r2SCAN run on Ru2Ni2GeSi (space group P4mm) finished: E_form = -0.29 eV per atom
LDA run on CsRbTe2 (space group Pmc21), +2% biaxial strain in the (001) plane, other dimensions held finished: calculated band gap = 0.93 eV
PET-MAD-S 1.6 (machine-learned potential) run on In3GaP2Sb2 (space group Pmm2) finished: Voigt–Reuss–Hill shear modulus = 26.75 GPa, VRH Young's modulus = 68.87 GPa, polycrystalline Poisson's ratio ν (Hill average) = 0.287, empirical Vickers hardness estimate = 4.039 GPa, polycrystalline longitudinal elastic wave velocity vl = 4.142 km/s, transverse acoustic velocity vT in polycrystalline form = 2.263 km/s
HSE06 run on ZrRhAs (space group F-43m) finished: calculated band gap = 1.74 eV
HSE06 run on Cs2Pt3Se4 (space group Fmmm) finished: calculated band gap = 2.22 eV
r2SCAN run on Sn2OH2 (space group C2/m) finished: calculated band gap = 0.00 eV
PBEsol run on Mg3CdSe4 (space group P-43m) finished: E_form = -1.05 eV per atom
r2SCAN run on Cu2RuBr6 (space group R-3) finished: calculated band gap = 0.00 eV
LDA run on MgLaNS (space group P4/mmm) finished: lowest optical phonon frequency at Γ (imaginary shown as negative) = -346.1 1/cm
PET-OMat-S (machine-learned potential) run on La5YAu4Hg2 (space group I4mm) (remark: without LO-TO splitting) finished: highest-frequency Γ mode without LO–TO splitting = 118 1/cm
HISS run on Ir2CuAl (space group Fm-3m) finished: density of states N(E) averaged over approximately EF ± 0.2 eV = 0.412 states/eV per atom, Fermi velocity averaged over the Fermi surface = 8.545 10⁵ m/s
rMS-RPBEl run on Ba2SrNa (space group F-43m) finished: density of states N(E) averaged over approximately EF ± 0.2 eV = 1.480 states/eV per atom